Computed values

According to r2SCAN, a Si dangling bond (backed by two Si and one O) near the interface of SiO2 on Si(001) (1.2 Å into the Si from interface 1, total charge 0, reaction: Si-H + HCl → Si-Cl + H2) (remark: one path at one site in one model; the reactants have a lower arrangement; only H's modes are counted; not checked against measurements) has a ΔE_ZPE‡ (forward, H) of -0.059 eV, a ZPE correction to Ea,fwd with D in place of H of -0.042 eV, a zero-point energy correction to the reverse barrier for hydrogen of 0.065 eV, a change in reverse barrier height due to zero-point energy, D case of 0.046 eV, a ZPE correction to ΔE_rxn with ordinary hydrogen (protium) of -0.124 eV and a zero-point energy contribution to ΔE of reaction, with deuterium of -0.088 eV.

According to r2SCAN, three-coordinated Ge defect (2 × Ge, 1 × O neighbors) near the interface of Ge(001) with HfO2 (0.4 Å into the Ge from interface 2, the lower (001) face of Ge against HfO2, total charge 0, reaction: Ge-H + H2O → Ge-OH + H2) (remark: one path at one site in one model; an end point may not be fully relaxed; may include a change elsewhere in the stack; more than one step, with one saddle converged; the path dips below its start; only H's modes are counted; not checked against measurements) has a ΔE_ZPE‡ (forward, H) of -0.158 eV, a ZPE correction to Ea,fwd with D in place of H of -0.112 eV, a zero-point energy correction to the reverse barrier for hydrogen of -0.030 eV, a change in reverse barrier height due to zero-point energy, D case of -0.022 eV, a ZPE correction to ΔE_rxn with ordinary hydrogen (protium) of -0.127 eV and a zero-point energy contribution to ΔE of reaction, with deuterium of -0.090 eV.

At the rev-vdW-DF2 level, the reaction Al(N(CH3)2)2* → Al(N(CH3)2)* + N(CH3)2* on Al-terminated θ-CuAl2(001) precovered with 13.7 O per nm² (1.46 nm² cell) (remark: the layer has a lower arrangement that the search missed; the saddle has no imaginary mode on a rigid slab; the surface itself rearranges; counts from the reactant's rearranged layer; may include a further rebuilding of the surface) shows a ZPVE correction to the forward barrier height of -0.05 eV.

According to r2SCAN, an N vacancy near the interface of Si3N4 on polar Al0.25Ga0.75N surfaces (0.8 Å into the Al0.25Ga0.75N from interface 2, the N face, (000-1), of Al0.25Ga0.75N against Si3N4, total charge +2, reaction: H in the N vacancy → the vacancy + H on a nearby anion) (remark: one path at one site in one model; only H's modes are counted; not checked against measurements) has a ΔE_ZPE‡ (forward, H) of -0.055 eV, a ZPE correction to Ea,fwd with D in place of H of -0.039 eV, a zero-point energy correction to the reverse barrier for hydrogen of -0.179 eV, a change in reverse barrier height due to zero-point energy, D case of -0.127 eV, a ZPE correction to ΔE_rxn with ordinary hydrogen (protium) of 0.124 eV and a zero-point energy contribution to ΔE of reaction, with deuterium of 0.088 eV.

At the r2SCAN level, an O vacancy near the interface of amorphous HfO2 on amorphous SiO2 (1.4 Å into the amorphous SiO2 from interface 2, total charge +1, reaction: H in the O vacancy → the vacancy + H on a nearby anion) (remark: one path at one site in one model; an end point may not be fully relaxed; may include a change elsewhere in the stack; more than one step, with one saddle converged; the reactants have a lower arrangement; only H's modes are counted; not checked against measurements) shows a ΔE_ZPE‡ (forward, H) of -0.080 eV, a ZPE correction to Ea,fwd with D in place of H of -0.057 eV, a zero-point energy correction to the reverse barrier for hydrogen of -0.152 eV, a change in reverse barrier height due to zero-point energy, D case of -0.108 eV, a ZPE correction to ΔE_rxn with ordinary hydrogen (protium) of 0.072 eV and a zero-point energy contribution to ΔE of reaction, with deuterium of 0.051 eV.

According to r2SCAN, an O vacancy in the interface region of SiO2 on relaxed Si0.25Ge0.75(001) (0.1 Å into the Si0.25Ge0.75 from interface 1, total charge 0, reaction: Si-Si + H2 → Si-H + H-Si) (remark: one path at one site in one model; may include a change elsewhere in the stack; the reactants have a lower arrangement; only H's modes are counted; not checked against measurements) has a ΔE_ZPE‡ (forward, H) of 0.008 eV, a ZPE correction to Ea,fwd with D in place of H of 0.006 eV, a zero-point energy correction to the reverse barrier for hydrogen of -0.079 eV, a change in reverse barrier height due to zero-point energy, D case of -0.056 eV, a ZPE correction to ΔE_rxn with ordinary hydrogen (protium) of 0.087 eV and a zero-point energy contribution to ΔE of reaction, with deuterium of 0.062 eV.

At the r2SCAN level, silicon dangling bond backed by one germanium, one oxygen and one silicon atom near the interface of HfO2/SiO2 on Si0.75Ge0.25(001) strained to the silicon lattice (0.6 Å into the Si0.75Ge0.25 from interface 1, the upper (001) face of Si0.75Ge0.25 against SiO2, total charge -1, reaction: Si-H + H in a bond of the channel → bare Si + H2) (remark: one path at one site in one model; the bonds that change differ from those named; only one step of a longer route, starting from an intermediate; only H's modes are counted, with one too many at the saddle; the same calculation in HSE06 missed its lab check) shows a ΔE_ZPE‡ (forward, H) of -0.131 eV, a ZPE correction to Ea,fwd with D in place of H of -0.093 eV, a zero-point energy correction to the reverse barrier for hydrogen of -0.093 eV, a change in reverse barrier height due to zero-point energy, D case of -0.066 eV, a ZPE correction to ΔE_rxn with ordinary hydrogen (protium) of -0.038 eV and a zero-point energy contribution to ΔE of reaction, with deuterium of -0.027 eV.